Simulation summary

| crystal | space group | system | method | remark | result |
|---|---|---|---|---|---|
| Ru2Al3 | I4/mmm | B trapped at a vacancy of Ru, B next to 4 Ru and 1 Al, one Al atom moved from its own site to a site of Ru, including the vacancy's formation, B taken from α-rhombohedral B, removed Ru referred to the pure element | r²SCAN+rVV10 on rescaled r²SCAN geometries | not checked against measurements | solution energy E_sol excluding zero-point energy 2.36 eV |
| transition state of oxygen in-diffusion at the (10-10) surface of ruthenium | - | Γ_O = 4.3 nm⁻² (3 atoms per cell), only the most weakly bound adatom displaced, between the most stable site 0–2.15 Å deep and the most stable site 2.15–4.3 Å deep | rev-vdW-DF2 | - | Δr_max of the host atoms (due to all O in the cell) 0.41 Å; total host strain energy E_strain from all O atoms in the cell 2.21 eV |
| VSi2 | P6222 | Br trapped at a vacancy of V | r²SCAN+rVV10 on rescaled r²SCAN geometries | not checked against measurements; the lowest interstitial has a host atom off its site, which may take a high barrier to reach; in the undisturbed crystal it would dissolve less, bind to vacancies much more strongly and perhaps move faster | log10 of the vacancy concentration per host atom required to trap 50% of the Br at 100 °C -55.2; log10 of the vacancy concentration per host atom required to trap 50% of the Br at 400 °C -30.8; log10 of the vacancy concentration per host atom required to trap 50% of the Br at 800 °C -19.5 |
| zincite (zinc oxide) | - | complex of an Ag-for-Zn substitution and a Li-for-Zn substitution (Ag(Zn)–Li(Zn)), most stable geometry for each charge state | HSE06 hybrid DFT | the pair may not be bound; not checked against measurements | relaxation volume ΔV_rel of the -2 charge state, Fermi energy at the valence band edge 4.4 Å^3; defect relaxation volume in charge state -2 at EF = E_CBM -0.8 Å^3; strain derivative of the defect formation energy, dE_f/dε, for biaxial tension in the (001) plane, q = -2, EF at the VBM -29 meV/%; strain derivative of the defect formation energy for uniaxial stress along [100] (tensile strain positive), charge state -2, EF at the VBM, minimum over defect orientations -9 meV/%; formation energy change per unit tensile strain under [100] uniaxial stress, highest value over orientations, q = -2, EF at the valence band maximum -7 meV/% |
| 4H-SiC | P63mc | interstitial C next to interstitial O, 4H polytype, charge -1, Cs symmetry, local vibrational mode: the 3rd highest of 5 found about its light atoms, shared by the defect's C and O | r2SCAN meta-GGA | may lie within the host's longitudinal optical band | KE(defect C)/KE(mode) 0.37; KE(defect O)/KE(mode) 0.37; largest single-atom fractional contribution to the kinetic energy of the mode among 3 nearby carbon atoms 0.07; squared amplitude of the normalised mass-weighted eigenvector on a nearby C atom (2nd largest value among 3 such atoms) 0.05; squared amplitude of the normalized mass-weighted eigenvector on a nearby C atom (3rd largest value among 3 such atoms) 0.05; angle of the mode eigenvector to the crystallographic c axis at the defect's carbon atom 28 degrees |
| Ge(100)-(2×1), with one H on each dimer atom | - | reaction Ge-H* + AlMe2(OiPr) → Ge-Me* + AlHMe(OiPr) (ligand's swap with surface hydrogen), 1.28 nm² cell | transition-state theory on ωB97M-V//r²SCAN+rVV10 | not checked against measurements | log10 k (s⁻¹) for barrier crossing from the adsorbed state, 100 °C -6.4; log10 k (s⁻¹) for barrier crossing from the adsorbed state, 200 °C -2.5; log10 k (s⁻¹) for barrier crossing from the adsorbed state, 300 °C 0.0; log10 k (s⁻¹) for barrier crossing from the adsorbed state, 400 °C 1.7 |
| ordered GeSe0.25S0.75 | P-1 | Mg-for-Ge substitution (Mg(Ge)), chemically ordered alloy, 2i site, 3 S neighbors, mean bond length 2.44 Å | r²SCAN+rVV10 with HSE06 band edges | - | single stable charge state of the dopant 0.00 e |
| wurtzite aluminum nitride | - | C-for-N substitution (C(N)), defect charge +5, off-center C resembling an interstitial next to a vacancy, scattering by free carriers excluded, 1e20 defects per cm³, mean over crystal directions | r²SCAN + T-matrix and Boltzmann transport | this method missed its lab check on dopants that give free carriers | lattice thermal conductivity κL at 300 K in the mass-only approximation for defect scattering 343 W/m·K |
| cubic indium oxide | - | complex of a Ga-for-In substitution and a F interstitial defect (Ga(In)–F(i)), charge 0, spin 1/2, on the In site with 6 O at a mean 2.18 Å, about C1 symmetry, nucleus: Ga with 6 O at 1.93 to 2.12 Å, part of the defect, 1.95 Å from the atom with the most spin | r²SCAN on HSE06 geometries | - | ⁶⁹Ga quadrupole coupling constant -20.8 MHz; Voronoi atomic spin population ρ -0.009 electrons |
| thermal ALD of Cu on Cu(111) from Cu(acac)2, then AlH3(N(CH3)3) | - | doses: 10 Pa for 2 s then 100 Pa for 10 s, with 5 s purges, acac: acetylacetonate | a mean-field microkinetic model on RPBE//rev-vdW-DF2 (worse than guessing on published processes) | this model missed its lab check; the precursor already loosens a ligand as it lands; the model has no sink for the precursor's carbon, so any that stays limits growth; the cycles deposit an excess of the co-reactant's metal, with solid Cu9Al4 favoured; the co-reactant alone keeps depositing its own metal | net growth per cycle (GPC) of Cu at 100 °C 0.00 atoms/nm²; net growth per cycle (GPC) of Cu at 200 °C 0.00 atoms/nm²; net growth per cycle (GPC) of Cu at 300 °C 0.00 atoms/nm²; net growth per cycle (GPC) of Cu at 400 °C 0.00 atoms/nm² |
| monoclinic HfO2 | P21/c | Sr on Hf's site next to a vacancy of O, charge +1, spin 1/2, on the O site with 3 Hf at a mean 2.08 Å, about C1 symmetry, nucleus: Hf with 7 O at 2.06 to 2.24 Å, 3.54 Å from the atom with the most spin | DD-PBE0 on HSE06 geometries | this charge is never the stable one; the isotropic part lacks core polarization | A_iso(¹⁷⁷Hf) -6.38 MHz; ¹⁷⁷Hf anisotropic hyperfine parameter b (A∥ = a + 2b) -0.17 MHz |
| clean GaAs(111)B-2×2 | - | neutral Se atom on As's site, 1.66 nm² cell | r²SCAN+rVV10 | this method missed its lab check | E_seg from atomic layer 5 to a 3-fold surface-layer site (negative if favourable) -0.55 eV |